First-principles data

Pb3 Zr5 in P63/mcm, no. 193, geometry optimized at the r²SCAN level by LAK → ρ₀λ product along a (constant mean free path approximation) 37.8 ×10⁻¹⁶ Ω m², ρ₀λ product along c (constant mean free path approximation) 19.9 ×10⁻¹⁶ Ω m², resistivity-mean free path product ρλ in the constant-λ approximation (from the orientationally averaged conductivity) 29.1 ×10⁻¹⁶ Ω m²
La1 Ni2 Si2 in I4/mmm, no. 139, geometry optimized at the r²SCAN level by LAK → ρ₀λ product along a (constant mean free path approximation) 12.1 ×10⁻¹⁶ Ω m², ρ₀λ product along c (constant mean free path approximation) 10.5 ×10⁻¹⁶ Ω m², resistivity-mean free path product ρλ in the constant-λ approximation (from the orientationally averaged conductivity) 11.5 ×10⁻¹⁶ Ω m²
Cs4Au7Sn2 in R-3m, r2SCAN structure by HSE06 → ρ₀λ product along a (constant mean free path approximation) 71.5 ×10⁻¹⁶ Ω m², ρ₀λ product along c (constant mean free path approximation) 34.4 ×10⁻¹⁶ Ω m², resistivity-mean free path product ρλ in the constant-λ approximation (from the orientationally averaged conductivity) 52.6 ×10⁻¹⁶ Ω m²
Sb4 Ta5 in I4/m, no. 87, geometry optimized at the r²SCAN level by PBEsol → ρ₀λ product along a (constant mean free path approximation) 27.5 ×10⁻¹⁶ Ω m², ρ₀λ product along c (constant mean free path approximation) 20.4 ×10⁻¹⁶ Ω m², resistivity-mean free path product ρλ in the constant-λ approximation (from the orientationally averaged conductivity) 24.6 ×10⁻¹⁶ Ω m²
Cd2 Lu1 in P6/mmm, no. 191 by PBEsol (remark: not checked against measurements; the phonons aren't converged; the lattice has imaginary phonons at 295 K in one or more functionals) → ρ₀λ product along a (constant mean free path approximation) 13.4 ×10⁻¹⁶ Ω m², ρ₀λ product along c (constant mean free path approximation) 7.29 ×10⁻¹⁶ Ω m², (ρ₀λ)_avg, average over transport directions, constant mean free path 10.5 ×10⁻¹⁶ Ω m²
FeB-type hafnium monosilicide, r2SCAN-relaxed structure, b < c < a by LAK → ρ₀λ product along a (constant mean free path approximation) 32.8 ×10⁻¹⁶ Ω m², (ρ₀λ)_b, constant mean free path 28.9 ×10⁻¹⁶ Ω m², ρ₀λ product along c (constant mean free path approximation) 35.0 ×10⁻¹⁶ Ω m², resistivity-mean free path product ρλ in the constant-λ approximation (from the orientationally averaged conductivity) 32.0 ×10⁻¹⁶ Ω m²
damiaoite (PtIn2) by r2SCAN + spin-orbit coupling (remark: not checked against measurements) → ρ₀λ product (constant mean free path approximation) 9.81 ×10⁻¹⁶ Ω m²
L12 Al3Lu in Pm-3m, no. 221 by r2SCAN (remark: not checked against measurements) → ρ₀λ product (constant mean free path approximation) 13.2 ×10⁻¹⁶ Ω m²
Ca1 In2 Pt1 in Cmcm, no. 63, r2SCAN-relaxed structure, a < c < b by HSE06 → ρ₀λ product along a (constant mean free path approximation) 15.1 ×10⁻¹⁶ Ω m², (ρ₀λ)_b, constant mean free path 21.7 ×10⁻¹⁶ Ω m², ρ₀λ product along c (constant mean free path approximation) 12.0 ×10⁻¹⁶ Ω m², resistivity-mean free path product ρλ in the constant-λ approximation (from the orientationally averaged conductivity) 15.3 ×10⁻¹⁶ Ω m²
C40 tantalum disilicide, geometry optimized at the r²SCAN level by LAK → ρ₀λ product along a (constant mean free path approximation) 19.0 ×10⁻¹⁶ Ω m², ρ₀λ product along c (constant mean free path approximation) 20.7 ×10⁻¹⁶ Ω m², resistivity-mean free path product ρλ in the constant-λ approximation (from the orientationally averaged conductivity) 19.5 ×10⁻¹⁶ Ω m²
B4 Ni1 Y1 in I4/mmm, no. 139, geometry optimized at the r²SCAN level by HSE06 → ρ₀λ product along a (constant mean free path approximation) 22.9 ×10⁻¹⁶ Ω m², ρ₀λ product along c (constant mean free path approximation) 22.1 ×10⁻¹⁶ Ω m², resistivity-mean free path product ρλ in the constant-λ approximation (from the orientationally averaged conductivity) 22.6 ×10⁻¹⁶ Ω m²
Au2 Bi1 in Fd-3m, no. 227, geometry optimized at the r²SCAN level by r2SCAN → ρ₀λ product (constant mean free path approximation) 22.7 ×10⁻¹⁶ Ω m²
Be2 Hf1 in P6/mmm, no. 191 by r2SCAN (remark: not checked against measurements; the lattice has imaginary phonons at 295 K in one or more functionals) → ρ₀λ product along a (constant mean free path approximation) 10.5 ×10⁻¹⁶ Ω m², ρ₀λ product along c (constant mean free path approximation) 7.03 ×10⁻¹⁶ Ω m², (ρ₀λ)_avg, average over transport directions, constant mean free path 9.03 ×10⁻¹⁶ Ω m²
Ga5 Ni1 in I4/mcm, no. 140, geometry optimized at the r²SCAN level by LAK → ρ₀λ product along a (constant mean free path approximation) 29.8 ×10⁻¹⁶ Ω m², ρ₀λ product along c (constant mean free path approximation) 11.6 ×10⁻¹⁶ Ω m², resistivity-mean free path product ρλ in the constant-λ approximation (from the orientationally averaged conductivity) 19.6 ×10⁻¹⁶ Ω m²
hcp calcium metal by HSE06 (remark: not checked against measurements) → ρ₀λ product along a (constant mean free path approximation) 15.1 ×10⁻¹⁶ Ω m², ρ₀λ product along c (constant mean free path approximation) 13.1 ×10⁻¹⁶ Ω m², (ρ₀λ)_avg, average over transport directions, constant mean free path 14.4 ×10⁻¹⁶ Ω m²
Al1 Zr2 in I4/mcm, no. 140, geometry optimized at the r²SCAN level by HSE06 → ρ₀λ product along a (constant mean free path approximation) 17.1 ×10⁻¹⁶ Ω m², ρ₀λ product along c (constant mean free path approximation) 10.2 ×10⁻¹⁶ Ω m², resistivity-mean free path product ρλ in the constant-λ approximation (from the orientationally averaged conductivity) 13.9 ×10⁻¹⁶ Ω m²
Hf1 Ni2 Sb1 in P63/mmc, no. 194, geometry optimized at the r²SCAN level by r2SCAN + spin-orbit coupling → ρ₀λ product along a (constant mean free path approximation) 12.1 ×10⁻¹⁶ Ω m², ρ₀λ product along c (constant mean free path approximation) 38.3 ×10⁻¹⁶ Ω m², resistivity-mean free path product ρλ in the constant-λ approximation (from the orientationally averaged conductivity) 15.7 ×10⁻¹⁶ Ω m²
C14 ReBe2, geometry optimized at the r²SCAN level by HSE06 → ρ₀λ product along a (constant mean free path approximation) 10.9 ×10⁻¹⁶ Ω m², ρ₀λ product along c (constant mean free path approximation) 7.50 ×10⁻¹⁶ Ω m², resistivity-mean free path product ρλ in the constant-λ approximation (from the orientationally averaged conductivity) 9.47 ×10⁻¹⁶ Ω m²
B1 lanthanum monotelluride, geometry optimized at the r²SCAN level by LAK (remark: without dispersion, so weakly bound layers or chains may lie too far apart) → ρ₀λ product (constant mean free path approximation) 14.0 ×10⁻¹⁶ Ω m²
Nb5 Te4 in I4/m, no. 87, geometry optimized at the r²SCAN level by PBEsol → ρ₀λ product along a (constant mean free path approximation) 31.5 ×10⁻¹⁶ Ω m², ρ₀λ product along c (constant mean free path approximation) 16.3 ×10⁻¹⁶ Ω m², resistivity-mean free path product ρλ in the constant-λ approximation (from the orientationally averaged conductivity) 24.0 ×10⁻¹⁶ Ω m²
Ni1 Sc2 in Fd-3m, no. 227, geometry optimized at the r²SCAN level by PBEsol → ρ₀λ product (constant mean free path approximation) 69.5 ×10⁻¹⁶ Ω m²
Pt2 Sn3 in P63/mmc, no. 194, geometry optimized at the r²SCAN level by r2SCAN → ρ₀λ product along a (constant mean free path approximation) 12.1 ×10⁻¹⁶ Ω m², ρ₀λ product along c (constant mean free path approximation) 28.6 ×10⁻¹⁶ Ω m², resistivity-mean free path product ρλ in the constant-λ approximation (from the orientationally averaged conductivity) 14.9 ×10⁻¹⁶ Ω m²
gamma''-NbNi3 in I4/mmm, no. 139, geometry optimized at the r²SCAN level by r2SCAN → ρ₀λ product along a (constant mean free path approximation) 11.9 ×10⁻¹⁶ Ω m², ρ₀λ product along c (constant mean free path approximation) 17.9 ×10⁻¹⁶ Ω m², resistivity-mean free path product ρλ in the constant-λ approximation (from the orientationally averaged conductivity) 13.4 ×10⁻¹⁶ Ω m²
rock-salt lanthanum monoantimonide, geometry optimized at the r²SCAN level by r2SCAN + spin-orbit coupling (remark: without dispersion, so weakly bound layers or chains may lie too far apart; its Fermi surface is small, so slight doping could change this greatly) → ρ₀λ product (constant mean free path approximation) 184 ×10⁻¹⁶ Ω m²
Ge4 Ni4 Sc3 in Immm, no. 71, r2SCAN-optimized geometry with lattice parameters a < b < c by r2SCAN → ρ₀λ product along a (constant mean free path approximation) 17.3 ×10⁻¹⁶ Ω m², (ρ₀λ)_b, constant mean free path 32.8 ×10⁻¹⁶ Ω m², ρ₀λ product along c (constant mean free path approximation) 23.4 ×10⁻¹⁶ Ω m², resistivity-mean free path product ρλ in the constant-λ approximation (from the orientationally averaged conductivity) 22.9 ×10⁻¹⁶ Ω m²
Al12 W1 in Im-3, no. 204, geometry optimized at the r²SCAN level by r2SCAN → ρ₀λ product (constant mean free path approximation) 22.6 ×10⁻¹⁶ Ω m²
Zr3Al2 in P42/mnm, r2SCAN structure by PBEsol → ρ₀λ product along a (constant mean free path approximation) 26.7 ×10⁻¹⁶ Ω m², ρ₀λ product along c (constant mean free path approximation) 10.2 ×10⁻¹⁶ Ω m², resistivity-mean free path product ρλ in the constant-λ approximation (from the orientationally averaged conductivity) 17.4 ×10⁻¹⁶ Ω m²
B2 Ni3 Zn1 in C2/m, no. 12, r2SCAN-relaxed structure, b < c < a by r2SCAN → resistivity-mean free path product ρλ in the constant-λ approximation (from the orientationally averaged conductivity) 14.5 ×10⁻¹⁶ Ω m²
Ga1 Hf1 Pt1 in P-62c, no. 190, geometry optimized at the r²SCAN level by HSE06 → ρ₀λ product along a (constant mean free path approximation) 88.7 ×10⁻¹⁶ Ω m², ρ₀λ product along c (constant mean free path approximation) 23.9 ×10⁻¹⁶ Ω m², resistivity-mean free path product ρλ in the constant-λ approximation (from the orientationally averaged conductivity) 46.6 ×10⁻¹⁶ Ω m²
BaPt2Cd4 in P42/mnm, r2SCAN structure by LAK → ρ₀λ product along a (constant mean free path approximation) 21.5 ×10⁻¹⁶ Ω m², ρ₀λ product along c (constant mean free path approximation) 13.4 ×10⁻¹⁶ Ω m², resistivity-mean free path product ρλ in the constant-λ approximation (from the orientationally averaged conductivity) 17.9 ×10⁻¹⁶ Ω m²
TaRuB in Pmma, r2SCAN structure, axes b < c < a by HSE06 → ρ₀λ product along a (constant mean free path approximation) 28.0 ×10⁻¹⁶ Ω m², (ρ₀λ)_b, constant mean free path 7.12 ×10⁻¹⁶ Ω m², ρ₀λ product along c (constant mean free path approximation) 82.3 ×10⁻¹⁶ Ω m², resistivity-mean free path product ρλ in the constant-λ approximation (from the orientationally averaged conductivity) 15.9 ×10⁻¹⁶ Ω m²
NiSbSe in P213, r2SCAN structure by PBEsol → ρ₀λ product (constant mean free path approximation) 21.5 ×10⁻¹⁶ Ω m²